Simulation summary

1. C_Si near the 4H-SiC(1-100)/SiO2 interface, a-SiO2 side, 0.3 Å from interface 1, local coordination 1 C + 3 O: r2SCAN (remark: one site in one model; includes a wider rearrangement of the stack; involves a charge that breaks a bond of the interface's own; the same calculation in HSE06 missed its lab check) E(0/-2) − EV in terms of the 4H-SiC valence band edge 2.37 eV